First-principles data

## amorphous Ga-Zn oxide (Ga:Zn = 5:1), Ga atom (bonded to 5 O at 1.82 to 2.25 Å), defect-free, quenched sample 8
r2SCAN meta-GGA results
remark: such values missed their lab check; a learned potential made the glass
⁷¹Ga quadrupole coupling C_Q (eQV_zz/h): -24.9 MHz
electric-field-gradient (EFG) asymmetry η: 0.53

## Ga-Zn-O in the amorphous phase (Ga:Zn at. ratio 2:1), Ga atom (bonded to 4 O; 2.43 Å from the defect) at interstitial H (charge -1; as a hydroxyl; nearest metals Ga at 2.4 Å, Zn at 2.5 Å, Zn at 2.6 Å, Zn at 2.6 Å and Ga at 2.7 Å)
HSE06 on r2SCAN geometries results
remark: such values missed their lab check; a learned potential made the glass; metals trap two of the electrons; includes a lasting rearrangement of the glass
⁷¹Ga quadrupole coupling C_Q (eQV_zz/h): 12.4 MHz

## Ga2O3 in the amorphous state, Ga atom (bonded to 4 O at 1.85 to 1.89 Å), pristine, quenched model 6
r2SCAN meta-GGA results
remark: such values missed their lab check; a learned potential made the glass
⁷¹Ga quadrupole coupling C_Q (eQV_zz/h): 18.4 MHz
electric-field-gradient (EFG) asymmetry η: 0.84

## In-Ga-O in the amorphous phase (In:Ga at. ratio 1:5), Ga atom (bonded to 5 O; 3.26 Å from the defect) at interstitial H (charge -1; as a hydroxyl; nearest metals Ga at 2.5 Å, In at 2.7 Å, Ga at 2.7 Å, Ga at 2.9 Å and Ga at 2.9 Å)
r2SCAN meta-GGA results
remark: such values missed their lab check; a learned potential made the glass; metals trap two of the electrons, and in HSE06 such forms are almost never as stable as charge +1
⁷¹Ga quadrupole coupling C_Q (eQV_zz/h): 8.8 MHz
electric-field-gradient (EFG) asymmetry η: 0.74